First-principles data

Compound	Space group	Case	Method	Remark	Result
rock salt Zn0.67Mg0.33O with Al on 4.17% of the cation sites and compensating vacancies on 2.08% of the cation sites	-	stress-free, one quasi-random Zn29Mg16Al2O48 cell	LDA	the same calculation in r2SCAN+rVV10 missed its lab check	energy referenced to the wurtzite polymorph 13.4 meV per formula unit
α-aluminum(III) oxide	R-3c	V$_{\mathrm{O}}$-La$_{\mathrm{Al}}$, net spin 0 μB at charge +2 and 1 μB at charge +1, in a metastable form at charge +2	HISS	such values missed their lab check	relaxation energy in charge state +2, from the equilibrium geometry of charge state +1 1.53 eV; electron–phonon coupling strength (Huang–Rhys factor) in charge state +2, from the geometry of charge state +1 30; ħΩ (charge +2, +2/+1 configuration coordinate) 42 meV; relaxation energy in charge state +1, from the equilibrium geometry of charge state +2 1.52 eV; electron–phonon coupling strength (Huang–Rhys factor) in charge state +1, from the geometry of charge state +2 30; ħΩ (charge +1, +2/+1 configuration coordinate) 43 meV
Mn on the Al site at the Σ11 (113)[1-10] symmetric tilt GB in L1_2 Al$_{3}$Sc	-	0.9 solute atoms per nm²	PBEsol + Landauer transport	the same calculation in r2SCAN missed its lab check on pure metals' clean boundaries; what a magnetic solute adds depends strongly on the functional; may not be converged	ΔRA relative to the clean boundary -0.060 fΩ m²; specific resistance 1.65 fΩ m²; mean electron reflection probability 48.7 %; Landauer conductance per unit area 0.2947 ×10¹⁵ S/m²
amorphous In-Zn-O with In:Zn = 5:1	-	O atom (bonded to 4 In at 2.15 to 2.63 Å), defect-free, quenched sample 5	HSE06 on r2SCAN geometries	such values missed their lab check; a learned potential made the glass	C_Q (e²qQ/h) of ¹⁷O 3.69 MHz
the gas-phase dissociative ionization e⁻ + HfEt(NMe2)2 → HfEt(NMe2) + NMe2⁺ (rearranged) + 2 e⁻	-	-	r2SCAN-D4//ωB97X-D3(BJ)	not checked against measurements; the spin-orbit correction may lower a closed shell slightly too much	thermochemical threshold at 0 K 9.91 eV
amorphous In-Ga-O with In:Ga = 3:1	-	O atom (bonded to 3 In and 1 Ga; 3.22 Å from the defect) at interstitial H (charge -1; as a hydroxyl; nearest metals Ga at 2.3 Å, In at 2.4 Å, Ga at 2.6 Å, In at 2.6 Å and In at 3.4 Å)	LAK on r2SCAN geometries	such values missed their lab check; a learned potential made the glass; it may ionize in a larger cell; metals trap two of the electrons, and in HSE06 such forms are almost never as stable as charge +1; the sign means little, as η is near 1	C_Q (e²qQ/h) of ¹⁷O 1.76 MHz
amorphous In-Ga-O with In:Ga = 1:5	-	O atom (bonded to 1 In and 2 Ga; 2.80 Å from the defect) at interstitial H (charge +1; as a hydroxyl; nearest metals Ga at 2.3 Å, Ga at 2.5 Å, Ga at 2.6 Å, Ga at 2.7 Å and Ga at 2.9 Å)	HSE06 on r2SCAN geometries	such values missed their lab check; a learned potential made the glass	C_Q (e²qQ/h) of ¹⁷O 4.73 MHz
amorphous mixed oxide of indium, gallium and zinc in the atomic proportions 4:1:1	-	In atom (bonded to 5 O at 2.06 to 2.52 Å), defect-free, quenched sample 6	HSE06 on r2SCAN geometries	such values missed their lab check, which had only other elements; a learned potential made the glass	nuclear quadrupole interaction constant C_Q(¹¹⁵In) -214 MHz